Calculated properties

1. Ta at the Σ9 symmetric tilt grain boundary with [1-10] tilt axis and (221) habit plane in fcc Ir, solute on the Ir site 0.6 Å away from the interface plane, boundary area of 0.89 nm² per solute atom: DFT-r2SCAN (remark: this method missed its lab check) segregation energy from a substitutional site in bulk Ir (negative if bound) 0.50 eV